Simulation summary

α-quartz SiO2 in P3221, C on Si's site next to C on Si's site, charge +1, spin 1/2, about C1 symmetry, nucleus: O with 2 Si at 1.61 Å, 2.61 Å from the atom with the most spin; r2SCAN on HSE06 geometries (remark: in a test radical the isotropic part was over 25% off the all-electron value); a_iso(¹⁷O): -3.15 MHz; ¹⁷O anisotropic HFCC A_aniso (A∥ = A_iso + 2A_aniso): -8.66 MHz
zircon-type HfSiO4, oxygen divacancy, charge +1, spin 1/2, about C2v symmetry, nucleus: O with 1 Si at 1.65 Å and 2 Hf at 2.10 to 2.25 Å, 3.81 Å from the atom with the most spin, mean of 2 alike; DD-PBE0 on HSE06 geometries; a_iso(¹⁷O): -4.39 MHz; ¹⁷O anisotropic HFCC A_aniso (A∥ = A_iso + 2A_aniso): -1.52 MHz; N↑ − N↓ in the atom's Voronoi cell: 0.033 electrons
zincite (ZnO), Ni at the Zn position, charge +1, spin 3/2, about C3v symmetry, nucleus: O with 4 Zn at 1.95 to 1.98 Å, 4.96 Å from the atom with the most spin, mean of 6 alike; HSE; a_iso(¹⁷O): -0.44 MHz; ¹⁷O anisotropic HFCC A_aniso (A∥ = A_iso + 2A_aniso): -0.35 MHz; ¹⁷O NQCC: -0.44 MHz; asymmetry parameter η: 0.33; N↑ − N↓ in the atom's Voronoi cell: 0.004 electrons; l = 1 component of the spin population in the atom's PAW sphere: 0.004 electrons
monoclinic HfO2, W at the Hf position, charge 0, spin 1, about C1 symmetry, nucleus: O with 1 W at 2.13 Å and 3 Hf at 2.14 to 2.25 Å, 2.13 Å from the atom with the most spin; DD-PBE0 on HSE06 geometries; a_iso(¹⁷O): -0.36 MHz; ¹⁷O anisotropic HFCC A_aniso (A∥ = A_iso + 2A_aniso): -2.62 MHz; ¹⁷O NQCC: -1.94 MHz; N↑ − N↓ in the atom's Voronoi cell: 0.058 electrons
alpha-Al2O3, Fe at the Al position, charge -1, spin 2, about C1 symmetry, nucleus: O with 3 Al at 1.81 to 1.93 Å and 1 Fe at 2.14 Å, 2.14 Å from the atom with the most spin, mean of 3 alike; r2SCAN on HSE06 geometries (remark: in a test radical the isotropic part was over 25% off the all-electron value); a_iso(¹⁷O): -11.6 MHz; ¹⁷O anisotropic HFCC A_aniso (A∥ = A_iso + 2A_aniso): -2.43 MHz
rutile TiO2 in P42/mnm, Al on Ti's site, charge +1, spin 1, about Cs symmetry, nucleus: O with 2 Ti at 1.90 to 2.01 Å and 1 Al at 1.91 Å, 2.68 Å from the atom with the most spin; HSE; a_iso(¹⁷O): -6.27 MHz; ¹⁷O anisotropic HFCC A_aniso (A∥ = A_iso + 2A_aniso): 2.13 MHz; N↑ − N↓ in the atom's Voronoi cell: 0.045 electrons; l = 0 projected spin population in the atom's PAW sphere: 0.002 electrons; l = 1 component of the spin population in the atom's PAW sphere: 0.040 electrons
ordered Hf0.5Zr0.5O2 in Pc, #7, Ge at the Hf position, polar orthorhombic phase, Hf and Zr in alternate (001) planes, charge -1, spin 1/2, about C1 symmetry, nucleus: O with 1 Ge at 1.93 Å, 1 Hf at 2.07 Å and 1 Zr at 2.19 Å, 1.93 Å from the atom with the most spin; r2SCAN on HSE06 geometries (remark: this charge is never the stable one; in a test radical the isotropic part was over 25% off the all-electron value); a_iso(¹⁷O): -54.0 MHz; ¹⁷O anisotropic HFCC A_aniso (A∥ = A_iso + 2A_aniso): -11.6 MHz
monoclinic ZrO2 in P21/c, Ti on Zr's site, charge +1, spin 1/2, about C1 symmetry, nucleus: O with 3 Zr at 2.03 to 2.21 Å, 2.78 Å from the atom with the most spin; PBEsol on HSE06 geometries (remark: a lower, rearranged state exists); a_iso(¹⁷O): -4.36 MHz; ¹⁷O anisotropic HFCC A_aniso (A∥ = A_iso + 2A_aniso): -9.29 MHz; ¹⁷O NQCC: -1.29 MHz; N↑ − N↓ in the atom's Voronoi cell: 0.059 electrons